{"formula": "Y4GeBiSe2", "sg": "Cmmm, #65", "xc": "GAM", "remark": "doubtful: it includes the strain energy of another functional's geometry", "energy relative to the P2/m ordering [meV/atom]": -28.64}
{"formula": "LiYI4", "sg": "P21/m", "xc": "LDA", "remark": "doubtful: it includes the strain energy of another functional's geometry", "energy relative to the P2/m ordering [meV/atom]": 81.58}
{"formula": "Y4SiPTeSe", "sg": "Imma, #74", "case": "C2/m order with 100% unlike pairs", "xc": "r2SCAN+SOC", "remark": "doubtful: it includes the strain energy of another functional's geometry", "energy relative to the P2/m ordering [meV/atom]": 74.57}